{"formula": "SiH2Cl2 on Si-terminated NbSi2(10-12) with 7.8 preadsorbed CH3 per nm²", "case": "periodic surface cell of 1.53 square nanometres", "xc": "rev-vdW-DF2", "remark": "this method missed its lab check on clean surfaces; the surface itself rearranges; it may split as it lands; may include a further rebuilding of the surface", "binding energy to the surface (negative if bound) [eV]": -0.30}
{"formula": "CF2 on the GaN(0001) surface with three F atoms per four top-layer Ga", "case": "associative (non-dissociative) adsorption at 0.95 nm⁻²", "xc": "r2SCAN+rVV10 in VASP", "remark": "not checked against measurements; the slab has an unscreened polarization field; a bond of the surface opens", "ΔE_ads (negative means binding) [eV]": -2.30}